| Formula | Space group | Theory | vt (polycrystal) [km/s] | Elastic-constant Debye temperature TD [K] |
|---|---|---|---|---|
| TiSnSi2O8 | Immm | PBEsol | 5.187 | 810.1 |
| S8SnTiZr2 | C2/c | PET-OMat-S+D3(BJ) (machine-learned potential) | 2.718 | 321.2 |